We ran r²SCAN+rVV10 on trimethyl(pyrrolidino)silane adsorbed on diamond(100)-(2×1), with one H on each dimer atom (coverage 0.99 per nm², intact) and found that its net Bader charge of the adsorbate is -0.01 e and its adsorption-induced vacuum level shift is -0.13 eV.